When the lanthanum silver nitride La3AgN3 (P4/mmm, #123) is calculated with r2SCAN, the 4d-projected local density of states at the Fermi level per eV per silver atom is 0.032, the 5d-projected local density of states at the Fermi level per eV per lanthanum atom is 0.43, the 4f-projected local density of states at the Fermi level per eV per lanthanum atom is 0.050 and the 2p-projected local density of states at the Fermi level per eV per nitrogen atom is 0.057.
When Pt2ZnIn (P4/mmm) is calculated with r2SCAN, the DOS at EF is 0.33 per eV per atom.
When the Co-Rh compound Co4Rh5 (I4/mmm, #139) is calculated with r2SCAN with spin–orbit coupling, the Co orbital moment for magnetization along the c axis is 0.079 μB and the μ_orb of Co (spins ∥ a) is 0.083 μB.
When the Zr-Ru-Rh compound Zr6RuRh5 (Cmmm, #65) is calculated with r2SCAN, the bare conduction-electron plasma energy Ep is 5.17 eV, the smallest principal Drude plasma energy ħω_p is 4.88 eV, the lowest-energy plasmon is 11.44 eV, the LSPR quality factor −ε′/ε″ (λ = 633 nm) is 0.13, the solar absorptance of an opaque sample is 40 % and the daylight transmittance of a 10 nm film is 38 %.
When the Cu-Au-Zn-Al compound Cu2AuZnAl (P21/m, #11) is calculated with r2SCAN, the occupation n_3d per Cu atom is 9.8, the mean energy of the filled copper 3d states measured from the Fermi level is -3.20 eV, the occupation n_5d per Au atom is 9.7, the mean energy of the filled gold 5d states measured from the Fermi level is -5.62 eV, the occupation n_3d per Zn atom is 10 and the mean energy of the filled zinc 3d states measured from the Fermi level is -7.55 eV.
When the barium magnesium sulfide BaMgS2 (P4/nmm, #129) is calculated with r2SCAN+rVV10, the Ba-site Vzz is 0.95 ×10²¹ V/m², the Ba-site field-gradient asymmetry parameter is 0.00, the magnitude of CQ(Ba) is 5.43 MHz, the position of the highest-frequency peak in the barium NQR spectrum is 2.72 MHz, the Mg-site Vzz is 0.029 ×10²¹ V/m² and the Mg-site field-gradient asymmetry parameter is 0.00.
When Rb5GeP3 (Pnma, #62) is calculated with r2SCAN+rVV10, the density of states effective mass for electrons is 1.7 m₀, the effective density of states in the conduction band at 300 K is 5.3e+19 cm⁻³, the energy distance from the lowest conduction band to the next is 0.00 eV, the effective mass (holes) is 3.2 m₀, the hole DOS mass mdh is 4.2 m₀ and the effective DOS Nv (T = 300 K) is 2.2e+20 cm⁻³.
We ran r2SCAN on the Rh-Ir-Ga compound RhIr4Ga5 (P4/mmm, #123) and found that its elastic stiffness constant C11 is 343 GPa, its elastic stiffness constant C12 is 187 GPa, its elastic stiffness constant C13 is 195 GPa, its elastic stiffness constant C33 is 318 GPa, its elastic stiffness constant C44 is 74.1 GPa and its elastic stiffness constant C66 is 74.7 GPa.
When the Sc-Mg-Au compound ScMg2Au3 (P-3m1, #164) is calculated with r2SCAN, the CIELAB lightness L* is 84, the a* coordinate in CIELAB color space is 3, the CIELAB b* is 7 and the CIELAB chroma C* is 8.
We ran r2SCAN on MgTeO3 (Pnma, #62) and found that its electron effective mass along c is 0.85 m₀, its electron effective mass along b is 0.96 m₀ and its me*[100] is 0.98 m₀.
We ran r2SCAN on the ytterbium iridium boride YbIr3B2 (P6/mmm, #191) and found that its interband ε2 averaged over 800–2500 nm is 22.
We ran r2SCAN+U on CuCo2P2O8 (P-1, #2) and found that its bulk modulus B is 96 GPa.
We ran r2SCAN on the Y-Mg-In compound YMg5In6 (Immm, #71) and found that its dNN(Mg–In) is 3.10 angstrom and its dNN(Y–In) is 3.20 angstrom.
We ran r2SCAN on LaRh2B2 (I4/mmm) and found that its dNN(Rh–B) is 2.13 angstrom and its dNN(La–B) is 3.20 angstrom.
When the La-Pd-Cu-Ga compound La2PdCu4Ga3 (P-4m2, #115) is calculated with r2SCAN, the formation energy from the elements is -0.46 eV per atom.
We ran r2SCAN on the Au-Al-Sn compound Au5AlSn2 (C2/m, #12) and found that its real part ε1 of the complex permittivity for 633 nm light is -23 and its imaginary permittivity ε″ at 633 nm is 19.
When the lanthanum tantalum oxide LaTa3O9 (Pnma, #62) is calculated with HSE06, the calculated energy band gap is 4.33 eV. Experiment gives LaTa3O9 (perovskite) a band gap of 3.87 eV.
When the Sr-Cu-Zn compound Sr3Cu3Zn8 (Immm, #71) is calculated with r2SCAN, the formation energy from the elements is -0.17 eV per atom.
We ran r2SCAN on CoPdSb4 (P2/m) and found that its elastic stiffness constant C44 is 42.8 GPa, its elastic stiffness constant C55 is 78.1 GPa, its elastic stiffness constant C66 is 68.6 GPa, its elastic stiffness constant C15 is -7.9 GPa, its elastic stiffness constant C25 is -7.2 GPa and its elastic stiffness constant C35 is 6.7 GPa.
We ran r2SCAN on Ag10Si4O13 (P-1, #2) and found that its K/μ is 4.65, its longitudinal sound velocity vL is 3.86 km s⁻¹, its shear wave velocity is 1.58 km s⁻¹, its mean sound velocity vm is 1.79 km s⁻¹, its ΘD is 223 K and its κph,min is 0.68 W/(m K).
When YMgO4B (Pnma, #62) is calculated with r2SCAN, the Mg-site Vzz is -2.89 ×10²¹ V/m², the Mg-site field-gradient asymmetry parameter is 0.37, the magnitude of CQ(Mg) is 13.9 MHz, the position of the highest-frequency peak in the magnesium NQR spectrum is 4.07 MHz, the Y-site Vzz is 9.31 ×10²¹ V/m² and the Y-site field-gradient asymmetry parameter is 0.54.
When EuCuBi (P63/mmc) is calculated with r2SCAN+rVV10, the formation energy from the elements is -0.63 eV per atom.
We ran r2SCAN on the gadolinium yttrium oxide GdY15O24 (C2, #5) and found that its Gd-site Vzz is -14.2 ×10²¹ V/m², its Gd-site field-gradient asymmetry parameter is 0.48, its magnitude of CQ(Gd) is 436 MHz and its position of the highest-frequency peak in the gadolinium NQR spectrum is 226 MHz.
We ran r2SCAN on the Sr-Mg-Ga compound SrMg2Ga (Cmcm, #63) and found that its modulus of rigidity is 24.9 GPa, its Young's modulus (Y) is 60.1 GPa, its Poisson ratio (ν) is 0.21, its density is 3.23 g/cc, its bulk modulus of elasticity is 33.3 GPa and its Ranganathan–Ostoja-Starzewski anisotropy index is 0.73.